DFT results

crystal; symmetry; theory; result
CaBiO3; R3; MACE-MPA-0+D3(BJ) (machine-learned potential); "isotropic shear modulus μ (Hill approximation) 42.34 GPa; Hill Young's modulus E_H 111.3 GPa; C11 180.5 GPa; C12 99.14 GPa; C13 67.36 GPa; C33 113.4 GPa"
Y2Pt10AlGa3; Amm2; PET-OMAD-S (machine-learned potential); "isotropic shear modulus μ (Hill approximation) 67.58 GPa; Hill Young's modulus E_H 180.3 GPa; maximum phonon frequency at Γ (simulation cell) 314.5 1/cm; mixing energy relative to YPt5Al2 and YPt5Ga2 in the I4/mmm structure 0.729 meV/atom; Poisson's ratio (Voigt–Reuss–Hill average) 0.334; polycrystalline P-wave velocity 4.156 km s⁻¹"